First-principles data

- TlBiSSe (No. 160), Pb dopant on a Tl site, 1 in 7: LAK (remark: doubtful: it includes the strain energy of another functional's geometry) substitution energy 0.7 eV
- Li2ZnGeSe4 (No. 7), Sb dopant on a Se site (site 3 of 4), 1 in 16: GGA-PBEsol substitution energy 2.3 eV
- Sc3HfPd4 (No. 166), Nb dopant on a Hf site, 1 in 4: r²SCAN+SOC substitution energy 1.6 eV
- MoSi2-type Ti2Pd (No. 139), Cd dopant on a Ti site, 1 in 18: MACE-MPA-0 (machine-learned potential) substitution energy 0.9 eV
- NaCoNi2O6 (No. 12), N dopant on an O site (site 1 of 2), 1 in 30: HSE06 substitution energy 3.9 eV
- α-osmium tetraphosphide, Ru dopant on an Os site, 1 in 6: MACE-MPA-0 (machine-learned potential) substitution energy -0.3 eV
- Nb3B4 (C2/m), Ag substituting for Nb (12-fold site), 1 in 15: r²SCAN substitution energy 5.0 eV
- CaCuSn (No. 129), Ni dopant on a Cu site, 1 in 8: r²SCAN substitution energy 0.0 eV
- Cd2Zn2S3Te (No. 160), Se dopant on a Te site, 1 in 4: r²SCAN substitution energy -0.8 eV
- La5Pd2Al (No. 69), Ge dopant on an Al site, 1 in 4: HSE06 substitution energy -1.1 eV
- Y2C3N6 (No. 12), Al dopant on a C site (site 1 of 2), 1 in 9: GGA-PBEsol substitution energy 1.9 eV
- Ta4ZnC2P (No. 187), Si dopant on a C site, 1 in 8: PET-OMAD-S (machine-learned potential) substitution energy 3.1 eV